[r2SCAN + Boltzmann transport with a constant mean free path] orthorhombic SrCd2 (space group Imma), crystal structure from r²SCAN, cell edges a, b, c in order of increasing length (remark: this method missed its lab check; the bands' parts of the mean Hall coefficient nearly cancel, so unequal scattering could change even its sign): apparent carrier density from the size of the mean Hall coefficient at 295 K = 20.7 ×10²² cm⁻³, Hall mobility at 295 K per nm of mean free path = 0.148 cm²/(V s)
[r2SCAN on HSE06 geometries] α-quartz SiO2, defect pair of Sn replacing Si and an O vacancy, charge +1, spin 1/2, about C1 symmetry, nucleus: Si with 4 O at 1.58 to 1.81 Å, part of the defect, 4.13 Å from the atom with the most spin (remark: this charge is never the stable one): net spin on the atom (in its Voronoi cell) = 0.001 electrons